Formula, Space group, Functional, Remark, Hole mass (harmonic mean over directions) [m_e]
Ba2Sr3CaO6, C2, DFT (r2SCAN), doubtful, 1.766